Computed values

[r2SCAN+rVV10] freestanding (111)-oriented HfO2 thin film 5 cation layers thick, cut from the ferroelectric orthorhombic Pca2_1 phase, polar direction c, strained -1.5% along both in-plane directions, compensating ions added per 44 Å² cell: 1 OH⁻ on the positive side, 1 H⁺ on the negative side (remark: not checked against measurements): surface energy (mean of both faces, relative to the equally strained crystal and free H2O at 0 K) = 1.19 J/m², energy relative to the bulk monoclinic (P21/c) phase without strain and free H2O at 0 K = 389.3 meV per cation, energy of the equally strained crystal that it was cut from relative to the bulk monoclinic (P21/c) phase without strain = 65.5 meV per cation, energy change from the bare film (per pair of charges put on the faces, taking up H2O, negative if favorable) = -2.822 eV
[one-shot HSE06 on r2SCAN+rVV10 orbitals and geometries] T-phase (P42/nmc) Hf0.5Zr0.5O2 (101) film with 5 layers of metal ions and vacuum on both sides, indices defined for lattice constants 3.6, 3.6, 5.2 Å, hafnium and zirconium occupying alternate planes, double-sided adsorption with 3 NH3 per side in a 45 Å² cell (remark: not checked against measurements; it may have no barrier to the lower form; only metastable): surface energy (mean of both faces, relative to the crystal and free NH3 at 0 K) = 0.38 J/m², energy relative to the bulk monoclinic (P21/c) phase and free NH3 at 0 K = 233.4 meV per cation, energy change from the bare film (per NH3 taken up, negative if favorable) = -0.748 eV